Computed values

formula	space group	system	theory	azimuthally averaged tensile surface stress [N/m]
Ba2ZnAsN	P21/m	(100) surface, ending in BaN over Ba	r2SCAN+rVV10	1.3